Simulation summary

Calculations on Sn on Ga's site with added F near the interface of amorphous SiO2 on amorphous InGaZnO4 (model 2) (2.5 Å into the amorphous InGaZnO4 from interface 1) with TASK (remark: one site in one model; a metastable level in HSE06; the glass itself may hold the carrier; includes a wider rearrangement of the stack; its depth differs with its charge; the same calculation in HSE06 missed its lab check) yield an ε(+2/+1) − E$_{VBM}$, a-InGaZnO$_4$ of 2.13 eV.